DFT results

tetragonal V2TaIr (No. 131) by LDA → ΔHf -0.40 eV/atom
Sb2OSTe (C2/m) by rVV10 → ΔHf -0.61 eV/atom
trigonal ZrTiSnS6 (No. 156) by HSE06+D3(BJ) → ΔHf -1.33 eV/atom
tetragonal Sc3CoAu2 (No. 123) by SevenNet-0 (machine-learned potential) → ΔHf -0.68 eV/atom
rhombohedral ZnAl4As4S (No. 160) by AM05 (remark: doubtful: it includes the strain energy of another functional's geometry) → ΔHf -0.46 eV/atom
tetragonal Sc3Pd2Au (No. 123) by r2SCAN+rVV10 → ΔHf -0.90 eV/atom
Sr2SeTe (P4/mmm) by HSE06 (remark: doubtful: it includes the strain energy of another functional's geometry) → ΔHf -2.07 eV/atom
cubic ZnPtSn (No. 216) by LDA → ΔHf -0.47 eV/atom
monoclinic Ga3PAsSb (No. 8) by PBEsol → ΔHf -0.25 eV/atom
cubic MgAgCuIn (No. 216) by OFR2 → ΔHf -0.09 eV/atom
cubic Li2RhSb (No. 216) by HSE06 → ΔHf -0.67 eV/atom
LaZn3Si (P4mm) by HSE06 (remark: doubtful: it includes the strain energy of another functional's geometry) → ΔHf -0.43 eV/atom
tetragonal ordered BaSe0.8Te0.2 (No. 87) by HSE06 → ΔHf -2.23 eV/atom
Al4N2PAs (Pmm2) by PBEsol → ΔHf -0.67 eV/atom
tetragonal LiZnAsO4 (No. 82) by MS-PBEl → ΔHf -1.54 eV/atom
orthorhombic ordered SnS1.5Te0.5 (No. 31) by LDA (remark: doubtful: it includes the strain energy of another functional's geometry) → ΔHf -0.36 eV/atom
Ti2SiC (P63/mmc) by r2SCAN → ΔHf -0.90 eV/atom
Mg2Cd2SSe3 (P3m1) by LDA → ΔHf -0.89 eV/atom
rhombohedral Y2Co3Al (No. 166) by RPA@r2SCAN → ΔHf -0.24 eV/atom
monoclinic NaSr2LaS4 (No. 10) by PBEsol → ΔHf -2.02 eV/atom
orthorhombic Cd2AlPN4 (No. 31) by PBEsol → ΔHf -0.49 eV/atom
B7N6As (R3m) by r2SCAN → ΔHf -0.85 eV/atom
Sc2ZnAl3 (Pmm2) by r2SCAN+SOC (remark: doubtful: it includes the strain energy of another functional's geometry) → ΔHf -0.51 eV/atom
orthorhombic Mg2CuIn (No. 65) by HSE06 (remark: doubtful: it includes the strain energy of another functional's geometry) → ΔHf -0.03 eV/atom